DFT results

Zn2In2PNO2 (Pm) | r²SCAN+D3(BJ) (remark: doubtful: it includes the strain energy of another functional's geometry) | enthalpy of mixing ΔH_mix from the Pmc21 end members ZnInNO and ZnInPO: 67.71 meV/atom